Simulation summary

PBEsol predicts that WDyB4 (Pbam) has a density of states within about 0.4 eV of the Fermi level of 0.862 states/eV per atom, a spin polarisation near the Fermi level of -80.27 % and a largest spin moment on one atom of 4.815 μB.